Calculated properties

Formula; Space group; Theory; Result
PrPd2Si; Pnma; r2SCAN; "principal EFG component Vzz at the Pd site -7.75 ×10²¹ V/m²; ηQ(Pd) 0.88; magnitude of CQ(Pd) 124 MHz; highest pure quadrupole resonance frequency of palladium 33.3 MHz; principal EFG component Vzz at the Si site 1.90 ×10²¹ V/m²; ηQ(Si) 0.94"
yttrium sesquitelluride (Y2Te3); Fddd; r2SCAN+rVV10; "K/G 1.52; longitudinal elastic wave velocity (vl) 3.51 km/s; transverse wave speed cT 2.08 km/s; mean acoustic wave velocity 2.30 km/s; Debye characteristic temperature 211 K; theoretical minimum κL 0.40 W/m·K"